DFT results

We ran DFT (r2SCAN) on TaNb6W3 [P21/m] and found that its shear modulus is 51 GPa and its Young's modulus is 141 GPa. We ran r²SCAN+rVV10 on P63/mmc Ti2GaC(0001) on P-31m CaSb2O6(10-11) (remark: this method failed a lab check: work of separation) and found that its work of separation is 5.11 J/m². We ran DFT (r2SCAN) on Ti6Sn2O [P-3m1] and found that its shear modulus is 34 GPa and its Young's modulus is 95 GPa. We ran r²SCAN+rVV10 on Pt (111) (Fm-3m)/InGaO3 (0001) (P63/mmc) and found that its shortest distance across is 2.01 Å and its interface dipole is -0.586 eV. When In (101) (I4/mmm)/CuInSe2 (101) (I-42d) is calculated with r²SCAN+rVV10 (remark: this method failed a lab check: work of separation), the work of separation is 0.744 J/m². We ran r²SCAN+rVV10 on SrTiO3 (100) (Pm-3m)/BaSrTi2O6 (110) (I4mm) [perovskite (100)] and found that its work of separation is 2.92 J/m², its shortest distance across is 1.93 Å and its interface dipole is -2.72 eV. When Zr3GeO8 (001) (I-42m) covered by HfZrO4 (001) (P21) [ferroelectric hafnia (100)] is calculated with r²SCAN+rVV10 with HSE06 band edges, the valence offset (film less substrate) is 0.208 eV and the conduction offset (film less substrate) is 0.212 eV. When a Ga (111) (Cmce) contact to B6As (01-12) (R-3m) is calculated with r²SCAN+rVV10 with HSE06 band edges (remark: this method failed a lab check: a barrier's change between two metals on one substrate), the electron barrier is 1.72 eV and the hole barrier is 1.67 eV. When BaAg5 (10-10) (P6/mmm)/ZrN (100) (Fm-3m) is calculated with r²SCAN+rVV10, the work of separation is 1.47 J/m², the shortest distance across is 2.37 Å and the contact potential is 2.02 eV. We ran r²SCAN+rVV10 with HSE06 band edges on ZrSe3 (001) (P21/m) covered by BaF2 (111) (Fm-3m) and found that its valence offset (film less substrate) is -3.40 eV and its conduction offset (film less substrate) is 4.49 eV. When TiO2 (110) (P42/mnm)/Ba2ZrO4 (110) (I4/mmm), lattice match 2 is calculated with r²SCAN+rVV10, the work of separation is 1.60 J/m², the shortest distance across is 1.80 Å and the interface dipole is 1.67 eV. We ran r²SCAN+rVV10 on Fm-3m TaN(100) on P-3m1 Er2O2Se(01-11) and found that its shortest distance across is 2.17 Å and its interface dipole is -0.0925 eV.